DFT results

When the reaction [C2H3O2]* + WCl5 → Cl* + [C2H3O2]WCl4 at a full inhibitor layer of acetic acid (bound by AcOH + OH* → C2H3O2* + H2O; 3.4 per nm²) on a-SiO₂ with a surface OH coverage of 4.1 per nm² (in-plane cell area 1.45 nm²) is calculated with r2SCAN+rVV10 (remark: an unconfirmed saddle; one patch of a glass that a learned potential made; the slab has a lower form), the d(W–O) of the reacting pair at the TS is 2.39 Å, the d(Cl–Si) of the reacting pair at the TS is 2.52 Å, the d(W–Cl) of the reacting pair at the TS is 2.55 Å and the d(O–Si) of the reacting pair at the TS is 1.87 Å.